Compound; Symmetry; System; Functional; Remark; Result
Pd-Ga-Al compound PdGa₄Al; I4/mcm, #140; In-on-Pd substitution, 1 in 4; HSE06; doubtful; near-Fermi-level density of states (DOS, window half-width ≈ 0.4 eV) 0.242 states/eV per atom
zirconium copper aluminum silicide Zr₃CuAl₃Si₂; P31m, #157; Pb-on-Al substitution, 1 in 9; LDA; -; near-Fermi-level density of states (DOS, window half-width ≈ 0.4 eV) 0.427 states/eV per atom
γ′-TaCo₃; -; Hf-on-Ta substitution, 1 in 8; PBEsol; -; near-Fermi-level density of states (DOS, window half-width ≈ 0.4 eV) 1.133 states/eV per atom
Y-V-Rh compound Y₂VRh₃; R-3m, #166; -; LDA; -; near-Fermi-level density of states (DOS, window half-width ≈ 0.4 eV) 0.650 states/eV per atom
zirconium nickel silicide ZrNi₂Si₂; I4/mmm, #139; -; HSE06; -; near-Fermi-level density of states (DOS, window half-width ≈ 0.4 eV) 0.393 states/eV per atom
Ag-In compound Ag₂In; Pnma, #62; neutral C interstitial defect, 24-atom cell; HSE06; -; near-Fermi-level density of states (DOS, window half-width ≈ 0.4 eV) 0.234 states/eV per atom
Ti-Rh-Al compound Ti₆Rh₇Al₁₆; Fm-3m, #225; Hf-on-Ti substitution, 1 in 6; r2SCAN; -; near-Fermi-level density of states (DOS, window half-width ≈ 0.4 eV) 0.524 states/eV per atom
Hf5TiC2N4; P-3m1; neutral Hf vacancy (site 3 of 3), 36-atom cell; r2SCAN; -; near-Fermi-level density of states (DOS, window half-width ≈ 0.4 eV) 0.230 states/eV per atom
Ag3Te; C2/m; neutral Te vacancy, 32-atom cell; HSE06; -; near-Fermi-level density of states (DOS, window half-width ≈ 0.4 eV) 0.150 states/eV per atom
Ru-Rh compound RuRh₂; I4/mmm, #139; neutral Rh vacancy, 27-atom cell; HSE06; -; near-Fermi-level density of states (DOS, window half-width ≈ 0.4 eV) 0.801 states/eV per atom
Mn₃Cr₂Fe₃Co₃Si₅; R3m, #160; -; OFR2; doubtful; "near-Fermi-level density of states (DOS, window half-width ≈ 0.4 eV) 0.517 states/eV per atom; near-E_F spin polarization 75.83 %; largest local spin magnetic moment μ_spin 2.618 μ_B"
Rh7Sn; Fm-3m; In substituting for Sn, 1 in 4; HSE12s; -; near-Fermi-level density of states (DOS, window half-width ≈ 0.4 eV) 0.715 states/eV per atom
ordered Mg₀.₅Zn₁.₅Ga; Immm, #71; -; r2SCAN+rVV10; -; near-Fermi-level density of states (DOS, window half-width ≈ 0.4 eV) 0.257 states/eV per atom
TiNbC; R-3m; neutral Ti-on-Nb antisite, 24-atom cell; r2SCAN; -; near-Fermi-level density of states (DOS, window half-width ≈ 0.4 eV) 0.637 states/eV per atom
Mg-Sc-Zr compound Mg₃ScZr₂; C2/m, #12; Ti-on-Zr substitution (next to 3 Mg, 3 Sc and 6 Zr), 1 in 12; MS-B86bl; -; near-Fermi-level density of states (DOS, window half-width ≈ 0.4 eV) 0.904 states/eV per atom
SrAgCuSi2; I-4m2; -; HSE06; -; near-Fermi-level density of states (DOS, window half-width ≈ 0.4 eV) 0.265 states/eV per atom